Simulation summary

r²SCAN+D3(BJ)-ATM run on (100) Mg2Rh2Zn surface [P4/mbm], thickness t = 12.9 Å finished: work function = 3.87 eV
DFT-LDA run on (001) Ni4CuSe8 surface [F-43m], thickness t = 9.9 Å finished: work function = 5.32 eV
r²SCAN run on SrPtIn4 [Cmcm], (110) surface, 4.4 Å film finished: work function = 3.74 eV
BLYP run on (100) SrMnSb2 surface [P4/nmm], thickness t = 6.5 Å (remark: not the ground state) finished: work function = 2.87 eV
HISS run on (001) La3Ga2Ge4 surface [C2/m], thickness t = 8.5 Å finished: work function = 4.02 eV
HSE run on (100) Sn2HgBi2 surface [P-1], thickness t = 13.2 Å finished: work function = 4.20 eV
HSE run on (100) Fe8Co2Si surface [C2/m], thickness t = 13.7 Å finished: work function = 4.12 eV
r²SCAN run on (110) ordered W0.5Mo0.5Ge2 surface [P4/mmm], thickness t = 11.7 Å finished: work function = 4.29 eV
GAM run on Sc5Rh6Ga [Immm], (001) surface, 6.7 Å film finished: work function = 3.92 eV
r²SCAN run on HfIrAl2 [Cmcm], (010) surface, 4.8 Å film finished: work function = 4.28 eV
HSE12s run on (010) NbPdSi surface [Pnma], thickness t = 7.5 Å finished: work function = 4.33 eV
r²SCAN+SOC run on Nb2C [Pnma], (010) surface, 4.6 Å film finished: work function = 3.54 eV